Calculated properties

According to scalar-relativistic PBE0, a neutral Ne atom interacting with a neutral Se atom in vacuum (lowest electronic state found, relative to the separate atoms) (remark: not checked against measurements) has a two-body interaction energy at 0.15 Å separation of 11263.1 eV, a two-body interaction energy at 0.2 Å separation of 6527.7 eV, a two-body interaction energy at 0.25 Å separation of 4166.2 eV, a two-body interaction energy at 0.3 Å separation of 2736.9 eV, a two-body interaction energy at 0.35 Å separation of 1858.0 eV and a two-body interaction energy at 0.4 Å separation of 1300.9 eV.